DFT results

compound, space group, theory, result
TaSe2, R-3m, r2SCAN, width of the photon-energy interval showing hyperbolic behaviour 0.63 eV; chroma C* 26; CIE 1976 lightness (L*) 66; a* (CIE 1976 L*a*b*) 12; b* 24; lowest plasma energy ħω_p over all polarisations 1.99 eV
monoclinic nickel(II) pyrovanadate, "C2/m, #12", r2SCAN+U, bulk modulus B 134 GPa